Computed values

one W atom on free-standing pristine graphene, at 4% biaxial tension (where it lands) was studied in r2SCAN+rVV10 (remark: the spin state depends on the k-mesh), where its Hirshfeld moment of W equals 4.89 μB and its net spin moment equals 6 μB.
Within DFT-PBEsol, BaZrO<sub>3</sub> with the perovskite structure ((001) film at +1% biaxial strain, space group Fmmm, pseudocubic axes a ≤ b, single domain at 0 K and fixed strain) (remark: not checked against measurements; its symmetry isn't settled) is found to have a mean static permittivity of 66.5, a static permittivity normal to the film of 50.3, a static permittivity along a of 66.3, a static permittivity along b of 82.8 and a static permittivity along c of 50.3.
Within r2SCAN+rVV10, Ba-substituted m-phase HfO<sub>2</sub> (P21/c) with a Ba cation fraction of 3.12% and a compensating O-vacancy fraction of 1.56% (coherent with the (111) plane of the polar phase at +1% biaxial strain, in its own most stable orientation, one SQS supercell (Hf<sub>31</sub>BaO<sub>63</sub>)) is found to have a mean Born effective charge of Ba of 2.91 e, a mean Born effective charge of Hf of 5.15 e and a mean Born effective charge of O of -2.58 e.
A B substitutional on Si in β-Si<sub>3</sub>N<sub>4</sub> in P6<sub>3</sub>/m, #176 (charge 0, Cs symmetry, local vibrational mode: the 2nd highest of 2, in a phonon gap) was studied in DFT-r2SCAN (remark: its lab check passed, but had no case like this), where its harmonic wavenumber equals 823 cm-1 and its harmonic wavenumber (84-site cell, one k-point) equals 818 cm-1.
the first intermediate in the aqueous cleavage of the Si-Si bond of SiH2(OH)-Si(SiH3)(GeH3)2 (a cluster model of SiGe) by HF2⁻ (3 further explicit waters, etchant at 1 mol/L, associative path; at this point: adduct) was studied in B3LYP-D4/C-PCM, where its Si-Si distance (bond to the leaving group) equals 2.369 Å, its Si-F distance (new bond) equals 1.837 Å and its angle between the new bond and the bond to the leaving group equals 89 degrees.
Within CCSD(T)//PBE0-D3(BJ), the gas-phase reaction Ru(MeCp)2 → Ru(MeCp) + MeCp (remark: not checked against measurements) is found to have a reaction enthalpy at 298 K of 604.4 kJ/mol.
An O atom (neighbours Ga at 1.98 Å (which has 6 O), In at 2.06 Å (5 O), In at 2.09 Å (5 O); 3.71 Å from the defect) at an O vacancy holding one H (charge +1; as H on metal; the missing O was bonded to 1 In, 1 Ga and 2 Zn; nearest metals Zn at 1.9 Å, Zn at 2.0 Å, Ga at 2.9 Å, Ga at 3.0 Å and In at 3.7 Å) in amorphous In-Ga-Zn-O (In:Ga:Zn = 4:2:3) was studied in HSE06 ΔSCF on r2SCAN geometries (remark: not checked against measurements; a learned potential made the glass; includes a lasting rearrangement of the glass; without the cell's charged background, about 0.2 eV higher per unit of positive charge), where its core-level O 1s binding-energy shift (relative to its element's mean in the defect-free film) equals -0.25 eV.
Within PBEsol (partly with r2SCAN force constants) + T-matrix and Boltzmann transport, a Zr substitutional on C in 4H-SiC in P6<sub>3</sub>mc, #186 (4H polytype, C k site, charge state +1, 1 unpaired electron, Zr relaxed off-site, free-carrier scattering neglected, defect concentration 1×10²⁰ cm⁻³) (remark: the same calculation in r2SCAN missed its lab check on dopants that give free carriers; the defect's scattering is probably a little low; leaves out scattering by the defect's spin or reorientation; from a small supercell, whose images affect the defect strongly) is found to have a mean phonon-defect scattering rate (2 THz) of 1.4 ns⁻¹, a mean phonon-defect scattering rate (3 THz) of 13 ns⁻¹, a mean phonon-defect scattering rate (4 THz) of 280 ns⁻¹, a mean phonon-defect scattering rate (6 THz) of 200 ns⁻¹, a mean phonon-defect scattering rate (8 THz) of 230 ns⁻¹ and a mean phonon-defect scattering rate (12 THz) of 250 ns⁻¹.
Interstitial Mg in AlSb was studied in DD-RSH-CAM (remark: a lower state may be missing; a further charge may be stable; this method missed its lab check), where its highest stable charge equals 2 e.
Within r2SCAN-D4/SMD//B3LYP-D4, the aqueous reaction Si(NH<sub>2</sub>)F<sub>2</sub>-N(SiH<sub>3</sub>)<sub>2</sub> + HF<sub>2</sub>⁻ (Si–N scission, SiN_x cluster model) (3 added explicit waters, c(etchant) = 1 mol/L, associative path instead of the lowest path located) (remark: this method missed its lab check; ωB97M-V's Si-N barriers are far below those from measured etch rates) is found to have a Gibbs energy barrier at 25 °C (largest rise from the reactants or any minimum reached first) of 69.5 kJ/mol.
Within PBEsol on r2SCAN+rVV10 geometries, perovskite SrTiO3 with 3 Ba for Sr in 4 formula units (lowest arrangement found, (001) film clamped to the lattice of SrRuO3, space group P4mm, pseudocubic axes a ≤ b) (remark: this method missed its lab check; for one orientation of the dopants) is found to have an optical permittivity along a of 6.32, an optical permittivity along b of 6.32 and an optical permittivity along c of 5.52.
H + MoOCl<sub>4</sub> → HCl + MoOCl<sub>3</sub> (abstraction, gas phase) was studied in ωB97M-V//ωB97X-D3(BJ), where its Eckart tunneling factor at the highest transition state (100 °C) equals 1.1, its Eckart tunneling factor at the highest transition state (200 °C) equals 1.1, its Eckart tunneling factor at the highest transition state (300 °C) equals 1 and its Eckart tunneling factor at the highest transition state (400 °C) equals 1.
Within rev-vdW-DF2, an ordered monolayer of the silanetriol C6H3F5O3Si (O-H* + R-Si(OH)3 → O-Si(OH)2R* + H2O, R = pentafluorophenyl) on (101)-oriented α-cristobalite SiO<sub>2</sub> with 4.9 × 10¹⁴ single ≡Si-OH groups per cm² (molecules packed at 2.45 per nm², 1 to a cell) (remark: not checked against measurements; the silanes aren't cross-linked) is found to have a reaction energy per molecule (from the uncoated surface and the gas, negative if favourable) of -1.04 eV and a reaction energy per area (from the uncoated surface and the gas, negative if favourable) of -2.5 eV/nm².
Within harmonic transition-state theory on RPBE//rev-vdW-DF2, dissociation of adsorbed CH<sub>2</sub>CC into adsorbed CHCC and an adsorbed H atom on Si-terminated IrSi(011) (axes b < a < c) is found to have a log10 of the forward rate constant in s⁻¹ (200 °C) of -1.6, a log10 of the forward rate constant in s⁻¹ (300 °C) of 1.0, a log10 of the forward rate constant in s⁻¹ (400 °C) of 2.8 and a log10 of the backward rate constant in s⁻¹ (300 °C, per site at unit coverages) of 7.2.
the intermediate in the aqueous cleavage of the Si-O bond of Si(OH)2-O in the ring Si(OH)2O(Si(OH)2O) (a cluster model of strained SiO2) by OH⁻ (3 further explicit waters, etchant at 1 mol/L, associative path; at this point: adduct) was studied in B3LYP-D4/C-PCM, where its Si-O distance (bond to the leaving group) equals 1.934 Å.
Within r2SCAN+rVV10, wurtzite-type ZnO with sodium substituted on 4.17% and scandium on 4.17% of the cation sites (0 GPa, Zn<sub>44</sub>Na<sub>2</sub>Sc<sub>2</sub>O<sub>48</sub> quasirandom supercell, single configuration) is found to have a mean Born effective charge of O (perpendicular to c) of -2.08 e and a mean Born effective charge of O (along c) of -2.13 e.
Interstitial Zn in GaP (charge state +2, free-carrier scattering neglected) was studied in HSE06 (partly with r2SCAN force constants) + T-matrix and Boltzmann transport (remark: the same calculation in r2SCAN missed its lab check on dopants that give free carriers; the defect's scattering is probably a little low), where its threshold defect concentration (lowering the lattice thermal conductivity at 300 K by 10%) equals 2.3e+18 cm⁻³ and its threshold defect concentration (lowering the lattice thermal conductivity at 300 K by 50%) equals 4e+19 cm⁻³.
gaseous Zn(NHtBu)2 (name: bis(tert-butylamido)zinc) was studied in ωB97M-V//ωB97X-D3(BJ) (remark: not checked against measurements), where its vertical ionization energy equals 7.92 eV and its adiabatic ionization energy equals 7.62 eV.
A Zn atom (with a share of the trapped electrons; neighbours O at 1.94, 2.02 and 2.49 Å; nearest metal Zn at 2.49 Å; 4.71 Å from the defect) at an O vacancy holding one H (charge -1; as H on metal; the missing O was bonded to 1 In and 2 Zn; nearest metals Zn at 1.8 Å, In at 2.1 Å, Zn at 2.8 Å, Zn at 2.8 Å and Zn at 3.0 Å) in amorphous In-Ga-Zn-O (In:Ga:Zn = 1:3:6) was studied in LAK on r2SCAN geometries (remark: such values missed their lab check; a learned potential made the glass; it may ionize in a larger cell; metals trap two of the electrons, and in HSE06 such forms are almost never as stable as charge +1), where its quadrupole coupling C_Q of ⁶⁷Zn equals 35.6 MHz and its field-gradient asymmetry η equals 0.49.
Within DFT-HSE06, the Ge–N complex (Ge<sub>Si</sub>–N<sub>Si</sub>) in Si (ground-state structure at each charge state q) is found to have a change in formation energy at a hydrostatic volume change of -1.5% (charge 0) of -165 meV, a change in formation energy at a hydrostatic volume change of +1.5% (charge 0) of 154 meV, a change in formation energy at -2% biaxial strain in the (001) plane in the most favourable orientation (charge 0) of -308 meV, a change in formation energy at +2% biaxial strain in the (001) plane in the most favourable orientation (charge 0) of 230 meV, a change in formation energy at -1% strain under uniaxial stress along [110] in the most favourable orientation (charge 0) of -122 meV and a change in formation energy at +1% strain under uniaxial stress along [110] in the most favourable orientation (charge 0) of -1 meV.
Within LC-ωPBE-D3(BJ)/SMD//B3LYP-D4 with no outer waters, the aqueous conversion of [Co(NH3)(OH)(H2O)4]⁺ (octahedral, quartet) to [Co(NH3)(OH)(H2O)2]⁺ (tetrahedral, quartet) (balanced by liquid water) (remark: not checked against measurements; a structure keeps a stray imaginary mode) is found to have a standard Gibbs energy change at 25 °C of -9.0 kJ/mol.
The reaction O-H* + Mo(MeCp)(CO)2(NO) → O-Mo(CO)2(NO)* + MeCpH (Mo(MeCp)(CO)2(NO) = dicarbonyl(methylcyclopentadienyl)(nitrosyl)molybdenum) at a full inhibitor layer of bis(dimethylamino)dimethylsilane (bound by SiMe2(NMe2)2 + H* → SiC4H12N* + C2H7N; 1.8 per nm²) on amorphous Al<sub>2</sub>O<sub>3</sub> film surface with an areal OH density of 7.2/nm² (at a gas pressure of 10 Pa, in a 1.11 nm² simulation cell) was studied in transition-state theory on optB88-vdW//r2SCAN+rVV10 (remark: not checked against measurements; an unconfirmed saddle; one patch of a glass that a learned potential made; the slab has a lower form; with estimated vibrations), where its log10 of the rate constant of the reaction from the adsorbed state in s⁻¹ (250 °C) equals -8.7.
Within HISS, an O vacancy with Mg in place of Hf beside it near the interface of amorphous HfO2 on amorphous InGaZnO4 (0.0 Å into the amorphous HfO2 from interface 1) (remark: one site in one model; shallow levels aren't counted; includes a wider rearrangement of the stack) is found to have a stable charge across the gap of amorphous InGaZnO4 of 0.00 e.
Within DFT-r2SCAN, an In atom (bonded to 6 O at 2.13 to 2.36 Å) in amorphous In-Ga-Zn-O (In:Ga:Zn = 2:1:2) (quenched sample no. 2, free of defects) (remark: such values missed their lab check, which had only other elements; a learned potential made the glass) is found to have a quadrupole coupling C_Q of ¹¹⁵In of 150 MHz and a field-gradient asymmetry η of 0.55.
Within HSE06 on r2SCAN geometries, an O atom (bonded to 3 In and 1 Zn; 3.89 Å from the defect) at interstitial H (charge -1; as H on metal; nearest metals In at 1.8 Å, In at 2.2 Å, Ga at 2.6 Å, In at 2.8 Å and In at 3.4 Å) in amorphous In-Ga-Zn-O (In:Ga:Zn = 3:1:1) (remark: such values missed their lab check; a learned potential made the glass; usually not the lowest form at this charge; includes a lasting rearrangement of the glass) is found to have a quadrupole coupling C_Q of ¹⁷O of 3.74 MHz.
Within RPBE at r2SCAN's lattice, the O–O complex (O<sub>i</sub>–O<sub>i</sub>) in monoclinic HfO<sub>2</sub> (charge -2, C1 symmetry, local vibrational mode: the only one, mainly a stretch of O-O) (remark: its lab check passed, but had no case like this) is found to have a harmonic wavenumber of 911 cm-1.
perovskite-phase SrHfO<sub>3</sub> with Ta occupying 1 of the Hf sites and N occupying 1 of the O sites in 8 formula units (most stable configuration found, fully relaxed, P1 symmetry, pseudocubic a ≤ b ≤ c, clamped single-domain values at 0 K) was studied in DFT (LDA) (remark: the same calculation in r2SCAN+rVV10 missed its lab check; the cell is polar, so this may be a frozen ferroelectric's response), where its mean static permittivity equals 31.0, its static permittivity along a equals 32.3, its static permittivity along b equals 30.1 and its static permittivity along c equals 30.8.
Within ωB97M-V/SMD//B3LYP-D4, the reaction of OH⁻(aq) with the low-k SiOCH model cluster Si(CH<sub>3</sub>)<sub>3</sub>-OSiH<sub>3</sub> that cleaves the Si–O bond (3 added explicit waters, c(etchant) = 1 mol/L, along the associative path) (remark: this method missed its lab check) is found to have a Gibbs energy of the reactant complex relative to the separated reactants (25 °C) of 35.8 kJ/mol, a Gibbs energy of the first transition state relative to the separated reactants (Si-O forms, 25 °C) of 71.2 kJ/mol, a Gibbs energy of the intermediate relative to the separated reactants (adduct, 25 °C) of 62.7 kJ/mol, a Gibbs energy of the second transition state relative to the separated reactants (Si-O breaks, 25 °C) of 65.4 kJ/mol and a Gibbs energy of the product complex relative to the separated reactants (25 °C) of 2.6 kJ/mol.
Within rev-vdW-DF2, an ordered monolayer of the carboxylic acid C19H38O2 (R-COOH → RCOO* + ½ H2, R = octadecyl) on bare (110)-oriented tungsten surface (molecules packed at 4.72 per nm², 1 to a cell) (remark: this kind of calculation missed its lab check) is found to have a monolayer thickness (from the uncoated surface's top atom to the molecules', not counting H) of 22.2 Å.
Interstitial Mn in CuAu-I ordered InGaAs2 in P-4m2 (an ordered alloy, in the lowest form on its migration path) was studied in DFT-HSE06 (remark: not checked against measurements), where its relaxation volume (charge +2, Fermi level at the valence band top) equals 20.8 Å³ and its relaxation volume (charge +2, Fermi level at the conduction band bottom) equals 54.1 Å³.
adsorbed HF on unpassivated Ge(100) with a p(2×2) buckled-dimer reconstruction (adsorbed as the whole molecule, 0.78 per square nanometre) was studied in r2SCAN+rVV10, where its deformation energy of the surface equals 0.03 eV, its deformation energy of the adsorbate equals 0.01 eV, its interaction energy of the deformed adsorbate and surface equals -0.36 eV, its nonlocal dispersion term of the adsorption energy equals -0.06 eV, its zero-point energy change on adsorption equals 0.04 eV and its highest harmonic wavenumber of the adsorbate equals 3614 cm-1.
The C–H complex (C<sub>O</sub>–H<sub>i</sub>) in monoclinic Ga<sub>2</sub>O<sub>3</sub> (charge 0, spin 1/2, on the O site with 3 Ga at a mean 1.91 Å, about Cs symmetry, nucleus: Ga with 3 O at 1.84 to 1.88 Å and 1 C at 1.91 Å, 1.91 Å from the atom with the most spin) was studied in DFT-HSE06 (remark: this charge is never the stable one), where its quadrupole coupling eQVzz/h of ⁶⁹Ga equals -37.5 MHz, its field-gradient asymmetry η equals 0.41, its net spin on the atom (in its Voronoi cell) equals 0.003 electrons, its net s spin on the atom (in its PAW sphere) equals -0.008 electrons, its net p spin on the atom (in its PAW sphere) equals -0.006 electrons and its net d spin on the atom (in its PAW sphere) equals 0.010 electrons.